Calculated properties

Crystal & Case & Functional & Remark & Result \\
\hline
low-density amorphous InGaZnO4 (5.53 g/cm³) & Ga atom (bonded to 4 O; 3.61 Å from the defect) at an O vacancy holding one H (charge -1; as H on metal; the missing O was bonded to 3 In and 1 Zn; nearest metals In at 1.7 Å, Zn at 2.0 Å, In at 2.5 Å, In at 2.7 Å and In at 2.8 Å) & LAK on r2SCAN geometries & such values missed their lab check; a learned potential made the glass; it may ionize in a larger cell; metals trap two of the electrons, and in HSE06 such forms are almost never as stable as charge +1 & ⁷¹Ga C_Q 13.6 MHz \\
glassy Ga2O3 & Ga atom (with a share of the trapped electrons; neighbours O at 1.89, 1.94 and 1.95 Å; nearest metal Ga at 2.37 Å; 3.26 Å from the defect) at interstitial H (charge -1; as a hydroxyl; nearest metals Ga at 2.4 Å, Ga at 2.7 Å, Ga at 2.8 Å, Ga at 2.9 Å and Ga at 3.1 Å) & HSE06 on r2SCAN geometries & such values missed their lab check; a learned potential made the glass; metals trap two of the electrons, and in HSE06 such forms are almost never as stable as charge +1; the sign means little, as η is near 1 & ⁷¹Ga C_Q -23.4 MHz; quadrupole asymmetry parameter η 0.96 \\
a-In–Ga–Zn–O with cation ratio In:Ga:Zn = 2:3:1 & Ga atom (bonded to 5 O; 2.35 Å from the defect) at interstitial H (charge -1; as a hydroxyl; nearest metals Ga at 2.3 Å, Ga at 2.4 Å, Ga at 2.5 Å, In at 2.5 Å and In at 2.8 Å) & DFT-r2SCAN & such values missed their lab check; a learned potential made the glass; it may ionize in a larger cell; metals trap two of the electrons, and in HSE06 such forms are almost never as stable as charge +1; the sign means little, as η is near 1 & ⁷¹Ga C_Q 8.9 MHz; quadrupole asymmetry parameter η 0.97 \\